DFT results

| formula | space group | case | method | remark | result |
|---|---|---|---|---|---|
| Ti₂MoN₃ | Immm | at 12 GPa | DFT-LDA | - | electronic DOS in a window of about ±0.2 eV centered on the Fermi energy 0.428 states/eV per atom |
| TaSn₂S₆ | R3̄ | - | rVV10 | - | lowest ω_opt(Γ) (< 0 if imaginary) -62.12 cm⁻¹ |
| MgZnTe₂ | Pmn2₁ | +3% uniaxial strain along [100], other dimensions held | DFT (r2SCAN) | - | calculated E_gap 2.1 eV |
| Bi₆O₈Se | R3̄ | - | DFT (PBEsol) | - | median optical excitation energy 4.531 eV |
| CsPH | P1 | - | BEEF-vdW | - | heat of formation -0.4 eV atom⁻¹ |
| Pt₃Co₃Al₂ | Pmmm | - | EAM (force field) | doubtful: it relaxed to a cell whose proportions differ from the given one's by over 8% | volume 14 Å3/atom |
| Ca2NiLi3Ga4 | P-4m2 | - | DFT (PBEsol) | - | calculated E_gap 0.0 eV |
| BaRuF₆ | R3̄m | - | SevenNet-0 (machine-learned potential) | without LO-TO splitting | maximum zone-center phonon frequency (no LO-TO splitting) 558 cm⁻¹ |